Relaxed structures from a DFT study of Pt on Ge's site at the 90° Shockley partial in Ge (Fd-3m)

They can include metastable forms and reference structures, such as a clean host or a free molecule. Learned potentials proposed many of the starting structures, and made any amorphous part.

The defect in the dipole's cell (Ge575Pt), relaxed in r2SCAN:
576
Lattice="19.6666 -19.7399 -0.006 21.9507 19.7399 -0.0039 0 0 16.0607" pbc="T T T"
Ge 17.184 -13.559 0.048
Ge 24.114 -13.543 0.041
Ge 19.497 -12.735 0.038
Ge 26.384 -12.666 0.032
Ge 12.456 -10.283 0.034
Ge 19.466 -10.273 -0.006
Ge 14.795 -9.449 -0.001
Ge 32.076 6.048 0.04
Ge 34.408 6.951 0.047
Ge 27.414 9.457 -0.005
Ge 22.745 10.286 -0.006
Ge 29.753 10.291 0.03
Ge 22.71 12.748 0.042
Ge 25.022 13.57 0.049
Ge 21.94 -16.847 0.102
Ge 17.287 -16.02 0.092
Ge 7.799 -6.944 0.056
Ge 30.999 -6.189 0.086
Ge 10.131 -6.04 0.05
Ge 10.119 -3.516 0.073
Ge 5.271 -2.866 0.116
Ge 36.93 2.874 0.104
Ge 9.038 3.032 0.118
Ge 32.084 3.523 0.059
Ge 4.545 3.74 0.103
Ge 15.832 12.699 0.051
Ge 18.099 13.565 0.052
Ge 17.985 16.018 0.104
Ge 24.914 16.031 0.096
Ge 20.257 16.868 0.105
Ge 33.06 -3.115 0.152
Ge 39.617 -0.411 0.193
Ge 2.584 0.43 0.203
Ge 4.938 -0.405 0.27
Ge 37.259 0.412 0.259
Ge 32.706 -0.695 0.51
Ge 9.485 0.654 0.551
Ge 30.341 -0.773 1.399
Ge 11.861 0.67 1.492
Ge 25.762 0.419 1.742
Ge 27.657 -3.776 1.848
Ge 16.447 -0.413 1.762
Ge 23.402 -0.404 1.814
Ge 18.808 0.414 1.821
Ge 29.778 -10.222 1.948
Ge 25.221 -6.996 1.944
Ge 20.669 -6.161 1.94
Ge 27.52 -6.202 1.928
Ge 20.785 -3.7 1.892
Ge 13.73 -3.628 1.898
Ge 30.035 -3.206 1.876
Ge 16.134 -2.862 1.889
Ge 23.122 -2.857 1.873
Ge 19.1 2.866 1.887
Ge 26.075 2.868 1.878
Ge 12.307 3.051 1.867
Ge 28.479 3.63 1.877
Ge 21.432 3.71 1.893
Ge 14.619 3.758 1.878
Ge 28.546 6.118 1.947
Ge 14.678 6.199 1.925
Ge 21.543 6.172 1.94
Ge 16.98 6.997 1.946
Ge 23.873 6.999 1.946
Ge 10.12 7.102 1.942
Ge 15.993 -12.749 2.05
Ge 22.956 -12.731 2.043
Ge 15.971 -10.274 2.011
Ge 22.919 -10.277 1.995
Ge 18.302 -9.454 1.996
Ge 11.289 -9.423 2.042
Ge 25.209 -9.436 1.986
Ge 32.114 -7.129 2.012
Ge 18.337 -6.988 1.952
Ge 11.304 -6.911 2.045
Ge 13.663 -6.114 1.959
Ge 30.904 6.919 2.035
Ge 17.002 9.441 1.994
Ge 30.92 9.43 2.039
Ge 23.907 9.465 1.995
Ge 12.442 10.203 1.974
Ge 19.291 10.286 2.001
Ge 26.236 10.283 2.006
Ge 26.212 12.756 2.05
Ge 18.478 -16.848 2.108
Ge 20.77 -16.017 2.1
Ge 13.667 -13.594 2.065
Ge 20.663 -13.561 2.052
Ge 34.376 -6.27 2.083
Ge 6.586 -6.143 2.069
Ge 34.278 -3.843 2.124
Ge 6.504 -3.667 2.11
Ge 36.502 -2.893 2.112
Ge 8.823 -2.766 2.12
Ge 33.377 2.754 2.097
Ge 5.687 2.899 2.121
Ge 35.696 3.667 2.097
Ge 7.909 3.828 2.114
Ge 7.849 6.26 2.052
Ge 19.252 12.742 2.052
Ge 21.544 13.573 2.056
Ge 21.429 16.03 2.103
Ge 23.721 16.862 2.11
Ge 1.466 -0.413 2.203
Ge 40.733 0.429 2.194
Ge 36.149 -0.441 2.292
Ge 6.048 0.447 2.301
Ge 8.428 -0.322 2.487
Ge 33.761 0.297 2.452
Ge 29.28 0.272 3.504
Ge 12.927 -0.309 3.575
Ge 26.88 -0.424 3.722
Ge 15.325 0.427 3.744
Ge 26.575 -2.87 3.843
Ge 19.927 -0.418 3.834
Ge 22.28 0.429 3.827
Ge 28.638 -7.029 3.939
Ge 24.117 -6.146 3.944
Ge 17.285 -3.696 3.902
Ge 24.244 -3.69 3.875
Ge 19.647 -2.873 3.894
Ge 12.557 -2.76 3.897
Ge 29.653 2.741 3.861
Ge 15.669 2.874 3.877
Ge 22.564 2.884 3.895
Ge 17.988 3.696 3.899
Ge 24.925 3.708 3.891
Ge 11.257 3.933 3.9
Ge 18.092 6.155 3.947
Ge 25.028 6.175 3.947
Ge 11.263 6.335 3.939
Ge 13.582 7.023 3.948
Ge 26.372 -12.689 4.049
Ge 12.455 -10.284 4.048
Ge 19.466 -10.274 4.009
Ge 26.341 -10.256 3.999
Ge 14.795 -9.449 4.013
Ge 21.777 -9.445 3.997
Ge 28.632 -9.446 3.959
Ge 14.826 -6.963 3.97
Ge 21.807 -6.984 3.954
Ge 30.963 -6.357 3.993
Ge 17.18 -6.163 3.954
Ge 30.985 -3.96 3.966
Ge 20.401 6.996 3.953
Ge 27.382 6.974 3.957
Ge 13.591 9.438 3.982
Ge 20.434 9.457 4.002
Ge 27.413 9.46 4.008
Ge 15.878 10.253 4.015
Ge 22.744 10.286 4.009
Ge 29.752 10.292 4.044
Ge 21.935 -16.854 4.117
Ge 17.288 -16.02 4.107
Ge 17.185 -13.559 4.063
Ge 24.105 -13.557 4.057
Ge 19.497 -12.736 4.053
Ge 7.798 -6.943 4.071
Ge 10.131 -6.04 4.065
Ge 10.117 -3.516 4.088
Ge 5.271 -2.866 4.131
Ge 36.932 2.875 4.119
Ge 9.038 3.031 4.134
Ge 32.088 3.511 4.067
Ge 4.538 3.73 4.119
Ge 32.076 6.041 4.052
Ge 34.408 6.95 4.062
Ge 15.858 12.683 4.079
Ge 22.71 12.748 4.057
Ge 18.114 13.566 4.074
Ge 25.021 13.572 4.062
Ge 17.993 16.018 4.119
Ge 24.914 16.033 4.109
Ge 20.264 16.866 4.119
Ge 33.191 -3.035 4.159
Ge 39.62 -0.413 4.209
Ge 2.581 0.425 4.218
Ge 4.936 -0.406 4.284
Ge 37.263 0.414 4.275
Ge 32.723 -0.653 4.55
Ge 9.484 0.652 4.566
Ge 30.339 -0.655 5.465
Ge 11.861 0.668 5.508
Ge 16.445 -0.41 5.778
Ge 23.4 -0.403 5.825
Ge 18.806 0.415 5.835
Ge 25.761 0.422 5.755
Ge 27.533 -6.186 5.938
Ge 20.785 -3.699 5.902
Ge 27.591 -3.747 5.879
Ge 13.729 -3.627 5.912
Ge 29.896 -3.027 5.882
Ge 16.132 -2.86 5.903
Ge 23.122 -2.856 5.88
Ge 19.098 2.866 5.902
Ge 26.076 2.872 5.888
Ge 12.306 3.049 5.883
Ge 28.481 3.63 5.88
Ge 14.621 3.75 5.899
Ge 21.43 3.712 5.907
Ge 15.973 -10.271 6.026
Ge 22.919 -10.274 6.011
Ge 29.778 -10.229 5.964
Ge 18.303 -9.452 6.011
Ge 25.21 -9.432 6
Ge 32.1 -7.114 6.004
Ge 18.336 -6.987 5.967
Ge 25.232 -6.986 5.957
Ge 20.666 -6.161 5.956
Ge 13.664 -6.113 5.974
Ge 28.546 6.12 5.953
Ge 14.682 6.187 5.951
Ge 21.541 6.174 5.956
Ge 30.905 6.917 6.047
Ge 16.983 6.991 5.966
Ge 23.87 7.001 5.96
Ge 10.121 7.098 5.96
Ge 17.006 9.434 6.015
Ge 23.905 9.467 6.01
Ge 12.44 10.218 5.985
Ge 19.294 10.284 6.019
Ge 26.233 10.288 6.018
Ge 18.479 -16.848 6.124
Ge 20.77 -16.017 6.116
Ge 13.671 -13.586 6.08
Ge 20.663 -13.561 6.068
Ge 15.996 -12.744 6.065
Ge 22.956 -12.73 6.058
Ge 11.289 -9.422 6.057
Ge 11.304 -6.911 6.06
Ge 34.367 -6.254 6.077
Ge 6.585 -6.142 6.084
Ge 34.319 -3.821 6.15
Ge 6.501 -3.667 6.126
Ge 36.533 -2.887 6.141
Ge 8.822 -2.766 6.136
Ge 33.382 2.775 6.12
Ge 5.685 2.896 6.137
Ge 35.701 3.678 6.112
Ge 7.908 3.825 6.13
Ge 7.849 6.256 6.068
Ge 30.92 9.43 6.051
Ge 19.26 12.739 6.073
Ge 26.209 12.76 6.064
Ge 21.55 13.572 6.075
Ge 21.433 16.028 6.121
Ge 23.723 16.859 6.127
Ge 1.468 -0.417 6.219
Ge 40.736 0.428 6.209
Ge 36.159 -0.435 6.31
Ge 6.045 0.445 6.318
Ge 8.427 -0.323 6.503
Ge 33.778 0.334 6.482
Ge 29.273 0.334 7.542
Ge 12.928 -0.309 7.591
Ge 26.877 -0.41 7.739
Ge 19.926 -0.418 7.847
Ge 15.326 0.427 7.765
Ge 22.278 0.43 7.839
Ge 30.958 -3.922 7.882
Ge 17.284 -3.696 7.914
Ge 24.216 -3.685 7.9
Ge 19.645 -2.872 7.905
Ge 26.53 -2.857 7.87
Ge 12.559 -2.76 7.913
Ge 29.646 2.781 7.886
Ge 15.669 2.874 7.901
Ge 22.564 2.885 7.907
Ge 17.989 3.694 7.917
Ge 24.924 3.712 7.902
Ge 11.257 3.932 7.917
Ge 19.465 -10.273 8.024
Ge 26.341 -10.253 8.013
Ge 14.797 -9.447 8.029
Ge 21.776 -9.444 8.013
Ge 28.631 -9.442 7.971
Ge 14.827 -6.962 7.986
Ge 21.808 -6.984 7.969
Ge 28.633 -7.023 7.953
Ge 30.948 -6.322 7.979
Ge 17.181 -6.163 7.969
Ge 24.118 -6.144 7.958
Ge 18.093 6.151 7.967
Ge 25.028 6.178 7.959
Ge 11.262 6.334 7.956
Ge 13.579 7.031 7.964
Ge 20.403 6.995 7.972
Ge 27.379 6.984 7.962
Ge 13.584 9.448 7.995
Ge 20.434 9.456 8.021
Ge 27.412 9.466 8.016
Ge 15.874 10.261 8.026
Ge 22.745 10.285 8.027
Ge 21.935 -16.854 8.133
Ge 17.289 -16.018 8.123
Ge 17.186 -13.557 8.079
Ge 24.105 -13.557 8.073
Ge 19.498 -12.734 8.069
Ge 26.372 -12.687 8.063
Ge 12.457 -10.28 8.064
Ge 7.799 -6.942 8.085
Ge 10.131 -6.039 8.08
Ge 10.118 -3.515 8.103
Ge 5.267 -2.868 8.149
Ge 36.934 2.879 8.136
Ge 9.038 3.03 8.15
Ge 32.088 3.529 8.086
Ge 4.537 3.73 8.134
Ge 32.077 6.052 8.069
Ge 34.41 6.955 8.077
Ge 29.753 10.293 8.058
Ge 15.841 12.694 8.082
Ge 22.712 12.747 8.077
Ge 18.106 13.567 8.085
Ge 25.022 13.569 8.082
Ge 18.011 16.02 8.142
Ge 24.909 16.03 8.13
Ge 20.276 16.867 8.142
Ge 33.171 -3.018 8.15
Ge 39.625 -0.412 8.225
Ge 2.579 0.424 8.235
Ge 4.935 -0.407 8.302
Ge 37.272 0.42 8.29
Ge 32.724 -0.635 8.559
Ge 9.484 0.652 8.582
Ge 30.34 -0.638 9.468
Ge 11.861 0.669 9.525
Ge 29.89 -3.018 9.819
Ge 16.449 -0.414 9.794
Ge 23.395 -0.4 9.84
Ge 25.752 0.434 9.77
Ge 20.771 -3.698 9.92
Ge 27.584 -3.734 9.883
Ge 13.733 -3.627 9.928
Ge 16.138 -2.863 9.92
Ge 23.099 -2.851 9.9
Ge 18.81 0.412 9.853
Ge 19.102 2.864 9.919
Ge 26.072 2.883 9.903
Ge 12.306 3.05 9.899
Ge 21.435 3.708 9.924
Ge 28.467 3.675 9.889
Ge 14.617 3.761 9.919
Ge 15.974 -10.269 10.041
Ge 22.92 -10.272 10.026
Ge 29.777 -10.221 9.977
Ge 18.304 -9.451 10.027
Ge 25.211 -9.427 10.014
Ge 32.085 -7.079 10.007
Ge 18.339 -6.986 9.983
Ge 25.233 -6.982 9.972
Ge 20.669 -6.16 9.972
Ge 27.532 -6.175 9.951
Ge 13.665 -6.112 9.989
Ge 28.539 6.149 9.965
Ge 14.675 6.204 9.972
Ge 21.545 6.17 9.972
Ge 16.98 6.995 9.98
Ge 23.875 6.998 9.977
Ge 10.12 7.105 9.974
Ge 17.001 9.439 10.027
Ge 23.909 9.463 10.027
Ge 12.432 10.246 9.994
Ge 19.29 10.286 10.035
Ge 26.238 10.28 10.037
Ge 18.478 -16.847 10.141
Ge 20.77 -16.016 10.132
Ge 13.672 -13.584 10.095
Ge 20.663 -13.559 10.083
Ge 15.997 -12.743 10.08
Ge 22.956 -12.728 10.073
Ge 11.29 -9.419 10.072
Ge 11.305 -6.909 10.075
Ge 34.36 -6.246 10.084
Ge 6.587 -6.144 10.1
Ge 34.3 -3.815 10.145
Ge 6.504 -3.668 10.141
Ge 36.518 -2.884 10.147
Ge 33.384 2.78 10.134
Ge 35.702 3.681 10.128
Ge 7.908 3.828 10.145
Ge 7.85 6.26 10.082
Ge 30.904 6.926 10.063
Ge 30.921 9.435 10.068
Ge 19.251 12.742 10.087
Ge 26.213 12.755 10.082
Ge 21.543 13.572 10.091
Ge 21.424 16.028 10.148
Ge 8.824 -2.766 10.152
Ge 1.466 -0.416 10.238
Ge 40.735 0.429 10.229
Ge 5.687 2.898 10.152
Ge 23.718 16.859 10.151
Ge 36.161 -0.431 10.319
Ge 6.047 0.446 10.332
Ge 8.428 -0.323 10.519
Ge 33.784 0.337 10.495
Ge 29.258 0.401 11.508
Ge 12.929 -0.31 11.606
Ge 26.879 -0.399 11.745
Ge 30.928 -3.883 11.829
Ge 15.328 0.425 11.777
Ge 17.287 -3.697 11.936
Ge 24.213 -3.679 11.908
Ge 19.649 -2.874 11.931
Ge 12.56 -2.76 11.928
Ge 26.525 -2.846 11.874
Ge 19.93 -0.419 11.866
Ge 22.282 0.428 11.861
Ge 29.64 2.823 11.88
Ge 15.671 2.871 11.911
Ge 22.568 2.882 11.927
Ge 17.99 3.696 11.931
Ge 24.928 3.708 11.925
Ge 11.257 3.937 11.932
Ge 19.467 -10.271 12.04
Ge 26.343 -10.247 12.027
Ge 14.796 -9.446 12.044
Ge 21.78 -9.442 12.029
Ge 28.631 -9.431 11.984
Ge 14.827 -6.962 12.002
Ge 21.814 -6.981 11.986
Ge 28.637 -7.012 11.966
Ge 30.942 -6.282 11.998
Ge 17.182 -6.163 11.985
Ge 24.126 -6.137 11.975
Ge 18.094 6.155 11.98
Ge 25.03 6.175 11.979
Ge 11.26 6.34 11.971
Ge 20.404 6.995 11.985
Ge 27.384 6.974 11.992
Ge 13.569 7.06 11.984
Ge 13.566 9.489 12.018
Ge 20.435 9.455 12.034
Ge 27.415 9.458 12.042
Ge 15.868 10.263 12.038
Ge 22.746 10.284 12.041
Ge 21.936 -16.852 12.148
Ge 17.287 -16.018 12.14
Ge 17.186 -13.557 12.095
Ge 24.107 -13.554 12.087
Ge 19.498 -12.734 12.084
Ge 26.373 -12.682 12.077
Ge 12.457 -10.279 12.079
Ge 7.8 -6.943 12.102
Ge 10.132 -6.04 12.096
Ge 10.119 -3.516 12.119
Ge 33.15 -3.018 12.147
Ge 32.088 3.533 12.099
Ge 4.539 3.733 12.149
Ge 32.078 6.054 12.084
Ge 34.41 6.957 12.092
Ge 29.754 10.292 12.076
Ge 15.835 12.693 12.088
Ge 22.71 12.747 12.09
Ge 18.098 13.57 12.1
Ge 25.022 13.569 12.096
Ge 24.916 16.031 12.145
Ge 5.272 -2.866 12.164
Ge 39.618 -0.411 12.243
Ge 36.931 2.877 12.153
Ge 9.039 3.034 12.165
Ge 17.966 16.021 12.167
Ge 20.244 16.865 12.166
Ge 4.937 -0.405 12.317
Ge 2.581 0.426 12.25
Ge 37.263 0.417 12.308
Ge 32.714 -0.634 12.554
Ge 9.485 0.655 12.597
Ge 30.312 -0.583 13.406
Ge 11.862 0.67 13.538
Ge 29.92 -2.93 13.769
Ge 16.448 -0.413 13.809
Ge 25.766 0.421 13.792
Ge 20.787 -3.699 13.943
Ge 27.617 -3.709 13.871
Ge 13.731 -3.628 13.944
Ge 16.135 -2.863 13.936
Ge 23.124 -2.858 13.928
Ge 23.405 -0.406 13.859
Ge 18.809 0.413 13.868
Ge 19.101 2.865 13.933
Ge 26.078 2.87 13.925
Ge 12.307 3.051 13.912
Ge 28.482 3.63 13.929
Ge 21.434 3.709 13.94
Ge 14.62 3.758 13.925
Ge 22.927 -10.267 14.042
Ge 29.776 -10.212 13.991
Ge 18.302 -9.454 14.042
Ge 25.219 -9.417 14.03
Ge 18.338 -6.988 13.998
Ge 25.253 -6.97 13.99
Ge 20.669 -6.161 13.987
Ge 13.664 -6.113 14.005
Ge 27.554 -6.148 13.967
Ge 28.547 6.118 13.996
Ge 14.678 6.199 13.972
Ge 21.544 6.171 13.987
Ge 16.98 6.999 13.993
Ge 23.874 6.998 13.993
Ge 10.122 7.11 13.991
Ge 17 9.444 14.04
Ge 23.908 9.464 14.042
Ge 12.412 10.295 14.028
Ge 19.291 10.286 14.047
Ge 20.772 -16.013 14.146
Ge 13.666 -13.59 14.11
Ge 20.666 -13.556 14.099
Ge 15.993 -12.747 14.095
Ge 22.96 -12.723 14.088
Ge 15.972 -10.272 14.056
Ge 11.289 -9.422 14.088
Ge 32.05 -7 14.065
Ge 11.305 -6.911 14.091
Ge 34.355 -6.262 14.095
Ge 6.587 -6.143 14.115
Ge 35.693 3.671 14.144
Ge 7.851 6.265 14.097
Ge 30.904 6.92 14.081
Ge 30.92 9.431 14.084
Ge 26.237 10.282 14.054
Ge 19.25 12.742 14.098
Ge 26.212 12.756 14.097
Ge 21.543 13.572 14.104
Ge 18.481 -16.845 14.155
Ge 34.222 -3.845 14.164
Ge 6.505 -3.668 14.157
Ge 36.46 -2.891 14.187
Ge 8.825 -2.765 14.166
Ge 40.735 0.43 14.242
Ge 33.371 2.766 14.154
Ge 5.688 2.901 14.167
Ge 7.91 3.832 14.16
Ge 21.428 16.029 14.153
Ge 23.721 16.861 14.159
Ge 1.467 -0.414 14.252
Ge 36.143 -0.435 14.336
Ge 6.048 0.448 14.348
Ge 8.429 -0.322 14.533
Ge 33.761 0.312 14.509
Ge 12.928 -0.309 15.62
Ge 29.287 0.293 15.559
Pt 30.82 -3.844 15.784
Ge 26.887 -0.423 15.773
Ge 15.326 0.427 15.791
Ge 17.286 -3.698 15.949
Ge 24.252 -3.685 15.937
Ge 19.648 -2.874 15.943
Ge 26.584 -2.873 15.901
Ge 12.559 -2.76 15.943
Ge 19.93 -0.419 15.88
Ge 22.283 0.427 15.874
Ge 29.654 2.747 15.93
Ge 15.67 2.874 15.923
Ge 22.567 2.882 15.942
Ge 17.989 3.696 15.945
Ge 24.927 3.707 15.939
Ge 11.257 3.935 15.945
Ge 26.36 -10.223 16.043
Ge 21.778 -9.443 16.043
Ge 28.661 -9.402 16.001
Ge 14.826 -6.963 16.017
Ge 21.813 -6.982 15.999
Ge 28.675 -6.96 15.99
Ge 17.181 -6.164 16
Ge 24.125 -6.142 15.988
Ge 18.093 6.155 15.993
Ge 25.03 6.173 15.994
Ge 11.262 6.337 15.984
Ge 13.575 7.042 15.982
Ge 20.403 6.996 16
Ge 27.384 6.972 16.007
Ge 13.576 9.465 16.01
Ge 20.434 9.457 16.048
Ge 15.87 10.266 16.055
